DFT results

crystal  system  theory  remark  result
t-Hf0.5Zr0.5O2 (100) slab in vacuum (P42/nmc, 8 cation layers)  Miller indices referred to a 3.6 × 3.6 × 5.2 Å cell, alternating Hf and Zr planes, under -3% biaxial strain, clean surfaces  r2SCAN+rVV10  not checked against measurements; the film left that phase as it relaxed, and what it became depends on the search  mean cation–O bond length for 2-coordinate O on the lower-vacuum-level side 2.04 angstrom; mean Bader (AIM) charge per O atom bonded to 2 cations at the face whose vacuum level lies lower -1.24 e; mean cation–O bond length for 3-coordinate O on the lower-vacuum-level side 2.12 angstrom; mean Bader (AIM) charge per O atom bonded to 3 cations at the face whose vacuum level lies lower -1.30 e
a free-standing (101) film of 12 cation layers cut from polar orthorhombic (Pca21) ZrO2  polar axis c, bare, faces named by its polarization as cut  r2SCAN+rVV10  not checked against measurements; the film left that phase as it relaxed, and what it became depends on the search  average bond length of 2-fold coordinated O at the positive polar surface 2.03 angstrom; average net atomic charge (Bader) of oxygen with 2 cation neighbors at the polarization's positive face -1.26 e; average bond length of 3-fold coordinated O at the positive polar surface 2.12 angstrom; average net atomic charge (Bader) of oxygen with 3 cation neighbors at the polarization's positive face -1.32 e
a free-standing (100) film of 2 cation layers cut from antipolar orthorhombic (Pbca) HfO2  indexed on a 10.0 × 5.2 × 5.0 Å cell, bare  r2SCAN+rVV10  not checked against measurements  mean cation–O bond length for 2-coordinate O at the surface 1.96 angstrom; mean Bader charge qB of μ_2-O at the surface -1.21 e; mean cation–O bond length for 4-coordinate O at the surface 2.18 angstrom; mean Bader charge qB of μ_4-O at the surface -1.34 e